Calculated properties

At the PET-MAD (a learned potential) level, O hopping along O-Si⁴⁺-O at a Si(001)/SiO2 interface, model B (around 16: Si-O-Si 143° and 152°) at +2.0% strain with charge +1 shows a ΔE<sub>f</sub> referenced to the atom in the Si crystal and the host at the same charge q of 4.32 eV and an energy change ΔE of the diffusion jump of 0.217 eV.

According to LDA (CP2K, on a learned potential's structure, mesh ang: 20, transmission mesh ang: 65), a Σ3(111) grain boundary in Cu with C in hole 1 and O for its roomy atom and its tight atom taken out, in a 7-fold cell has a resistance-area product of 0.5642 fΩ m².

At the r2SCAN (VASP, relaxed, force limit: 0.015, spin orbit: False) level, the Sb-on-Ge defect in atomic layer 4 (site 3, next to 1 Ge and 3 Si atoms) of the Si<sub>0.5</sub>Ge<sub>0.5</sub>/amorphous Ti<sub>0.50</sub>(Si,Ge)0.50 junction, sample 2 shows a segregation energy with respect to a bulk site of -0.314 eV, a ΔΦ<sub>Bn</sub> of -0.469 eV and a volume expansion caused by the dopant of 9.30 Å3.

According to r2SCAN (CP2K, on a learned potential's structure), Sb diffusion along the Si³⁺-Si³⁺-O path at the Si(001)/SiO<sub>2</sub> interface (model B, entry 2, Si-Si bond length 2.26 Å, Si-O-Si bond angle 125°) has an E<sub>form</sub> vs. the atom in crystalline Si of 4.48 eV and an energy change ΔE of the diffusion jump of 0.559 eV.

At the HSE06 + SOC level, a-Ti<sub>0.50</sub>Si<sub>0.50</sub>/Si (contact sample 14, dopant: Sb_Si, plane 5, site 1, NN: 4 Si) shows a segregation energy with respect to a bulk site of -0.186 eV and a ΔΦ<sub>Bn</sub> of -0.810 eV.

According to r2SCAN (VASP, relaxed, spin orbit: False), a-Ti<sub>0.50</sub>Si<sub>0.50</sub>/Si (contact sample 11, dopant: In_Si, plane 3, site 2, NN: 4 Si) has a segregation energy with respect to a bulk site of -1.29 eV, a ΔΦ<sub>Bn</sub> of 0.250 eV and a volume expansion caused by the dopant of 3.96 Å3.

According to kinetic Monte Carlo on BEEF-vdW (VASP), chemisorbed oxygen on Mo(110) dosed at 450 K with 20 L of O<sub>2</sub> has an O coverage of 0.78 ML.

At the a tunnelling model on r2SCAN (VASP, relaxed) level, a-Y<sub>0.33</sub>Si<sub>0.67</sub>/Si (contact sample 4, dopant: As_Si, plane 3, site 3, NN: 4 Si) shows a log₁₀(ρ<sub>c</sub> in Ω·cm²) of -9.41.

According to kinetic Monte Carlo on the mean of r2SCAN and BEEF-vdW, chemisorbed oxygen on Re(0001) dosed at 250 K with 1000 L of O<sub>2</sub> (remark: a saddle wasn't confirmed) has an O coverage of 0.78 ML.

According to kinetic Monte Carlo on the mean of r2SCAN and BEEF-vdW, oxygen on Ru(0001) at +2% strain, after 300 L of O2 at 600 K has an O coverage of 0.80 ML.

At the LDA (CP2K, unrelaxed, basis: double-ζ polarised) level, a (21-30) grain boundary in Ru with S substituted at the small-volume site shows a resistance-area product of 0.9214 fΩ m².

According to PET-MAD (a learned potential, unrelaxed), a-Ti<sub>0.50</sub>Si<sub>0.50</sub>/Si (contact sample 14, dopant: Ga_Si, plane 3, site 4, NN: 4 Si) has a segregation energy with respect to a bulk site of -0.235 eV.

At the CCSD(T) at the basis limit level, the insertion B(OH) + H<sub>3</sub>C–SiH<sub>3</sub> → H<sub>3</sub>C–B(OH)–SiH<sub>3</sub> shows an energy of the insertion transition state relative to the free reactants of 114.23 kJ mol⁻¹, a Δ<sub>r</sub>E of -202.03 kJ mol⁻¹ and a singlet–triplet splitting of the attacking species of 299.75 kJ mol⁻¹.

At the LDA (SIESTA, on a learned potential's structure, single-ζ) level, the S-doped Cu Σ11(113) grain boundary with one loose-site substitution per 4-fold cell shows a resistance-area product of 0.3933 fΩ m².

According to PET-MAD (a learned potential), a (11-23) grain boundary in Ru with F in hole 2 has a GB segregation energy E<sub>seg</sub> per defect of -1.88 eV, a grain boundary energy of 0.531 J m-2 and a grain boundary excess volume of 0.505 Å.

According to PET-MAD (a learned potential), a Σ13(134) boundary in rhodium decorated with silicon at interstitial void 1 has a GB segregation energy E<sub>seg</sub> per defect of -1.29 eV and a grain boundary excess volume of 0.535 Å.

At the PET-MAD (a learned potential) level, O hopping along Si⁰-Si²⁺-CH2(for O) at a Si(001)/SiO2 interface, model A (entry 10: Si-Si 2.37 Å, Si-O-Si 138°) shows an energy change ΔE of the diffusion jump of 1.75 eV and a migration barrier E<sub>m</sub> of 4.29 eV.

According to r2SCAN (our DFT code), O<sub>2</sub> interacting with the Pt(111) slab carrying 1/2 ML of chemisorbed oxygen has a dissociation barrier of O<sub>2</sub> of 1.3 eV, an adsorption energy of dissociatively adsorbed O<sub>2</sub> of 0.135 eV and a work function of the surface before the arrival of O<sub>2</sub> of 6.04 eV.

At the r2SCAN (CP2K, on a learned potential's structure, spin orbit: False) level, germanium migrating along Si(I)–Si(I)–O at the interface between (110)-oriented silicon and SiO<sub>2</sub> (model D, entry 51 with Si–Si distance of 2.46 Å and Si–O–Si angle of 149°) shows an energy change ΔE of the diffusion jump of -0.0753 eV and a migration barrier E<sub>m</sub> of 1.49 eV.

According to r2SCAN (VASP, relaxed), a-Ti<sub>0.33</sub>Si<sub>0.67</sub>/Si (contact sample 2, dopant: Al_Si, plane 3, site 4, NN: 4 Si) has a segregation energy with respect to a bulk site of -0.662 eV, a ΔΦ<sub>Bn</sub> of 0.516 eV and a volume expansion caused by the dopant of -1.05 Å3.

According to a tunnelling model on HSE06 + SOC, the a-Ti<sub>0.50</sub>(Si,Ge)0.50/Si<sub>0.5</sub>Ge<sub>0.5</sub> interface (wide sample 3) with S in a cavity of the amorphous film (site 1, surrounded by 1 Ti, 3 Ge and 3 Si atoms) has a log₁₀(ρ<sub>c</sub> in Ω·cm²) of -8.89.

According to r2SCAN (VASP, unrelaxed), an atom of antimony inserted among 4 Zr and 5 Si neighbours in a void of the amorphous Zr<sub>0.50</sub>Si<sub>0.50</sub> contact film on Si (sample no. 2, site no. 2) has a segregation energy with respect to a bulk site of 1.93 eV and a ΔΦ<sub>Bn</sub> of -0.0504 eV.

According to PET-MAD (a learned potential), oxygen on +6%-strained Mg_ML/Pt(111) has an adsorption energy of atomic oxygen at 1/4 monolayer coverage of -5.24 eV, an incremental adsorption energy of O from 1/4 to 1/2 ML coverage of -4.92 eV, an energy of adsorption of additional oxygen from 1/2 up to 1 monolayer coverage of -3.24 eV and a perpendicular O–substrate stretch at θ = 1/4 ML of 411 1/cm.

At the HSE06 (VASP) level, oxygen on a monolayer of Al on Re on Al(111) shows an adsorption energy of atomic oxygen at 1/4 monolayer coverage of -4.22 eV, an incremental adsorption energy of O from 1/4 to 1/2 ML coverage of -4.56 eV, an energy of adsorption of additional oxygen from 1/2 up to 1 monolayer coverage of -5.32 eV and a Φ(1/4 ML) − Φ(clean) of 0.50 eV.

According to r2SCAN (VASP, relaxed), substitutional S on Si site 3 (5 Ti and 2 Si neighbors) in the film of the amorphous Ti<sub>0.50</sub>Si<sub>0.50</sub>/Si contact (sample 3) has a segregation energy with respect to a bulk site of -2.92 eV, a ΔΦ<sub>Bn</sub> of 0.0164 eV and a volume expansion caused by the dopant of 4.45 Å3.

According to PET-MAD (a learned potential), the interfacial Si hop via Si⁰-Si³⁺-O in +5.0%-strained Si(111)/SiO<sub>2</sub> (model A, entry #69, 2.34 Å Si-Si bond, 148° Si-O-Si angle) has an E<sub>form</sub> vs. the atom in crystalline Si of 1.71 eV and a migration barrier E<sub>m</sub> of 2.00 eV.

According to PET-MAD (a learned potential), a single Pb diffusion step at +4.0% strain across the O–C–O unit, with C in place of Si(IV), at the SiO<sub>2</sub>-on-Si(110) boundary (structural model A, around site 12, 131° and 129° Si–O–Si bridges) has an energy change ΔE of the diffusion jump of 0.161 eV and a migration barrier E<sub>m</sub> of 2.84 eV.

At the PET-MAD (a learned potential) level, B diffusing via the O-Si⁴⁺-O path in a-SiO<sub>2</sub> strained by +8.0% (model B, site 1, Si-O-Si bond angles of 117° and 130°) shows an energy change ΔE of the diffusion jump of -0.644 eV and a migration barrier E<sub>m</sub> of 1.01 eV.

At the kinetic Monte Carlo on the mean of r2SCAN and BEEF-vdW level, oxygen on a monolayer of Pt on Ir(111), after 3 L of O2 at 400 K shows an O coverage of 0.00 ML.

According to PET-MAD (a learned potential), a Σ5(310) grain boundary in tungsten with boron replacing the host atom at the small-volume site has a GB segregation energy E<sub>seg</sub> per defect of -2.08 eV, a grain boundary energy of 0.0493 J m-2 and a grain boundary excess volume of 0.470 Å.

According to RPA (VASP), O-covered Os(0001) has an adsorption energy of atomic oxygen at 1/4 monolayer coverage of -2.46 eV, an incremental adsorption energy of O from 1/4 to 1/2 ML coverage of -2.20 eV and an energy of adsorption of additional oxygen from 1/2 up to 1 monolayer coverage of -1.44 eV.

At the PET-MAD (a learned potential) level, a Σ13(134) Ir grain boundary with Cl substituted at the loose site and Si at the tight site shows a GB segregation energy E<sub>seg</sub> per defect of -1.25 eV, a grain boundary energy of 0.629 J m-2 and a grain boundary excess volume of 1.14 Å.